First-principles data

vdW-DF-cx run on HfSnS3Se (space group P3m1), Nb_Hf, 1 out of 4 (remark: doubtful) finished: net spin magnetic moment per cell = 0.009 Bohr magnetons, maximum local spin moment = 0.005 Bohr magnetons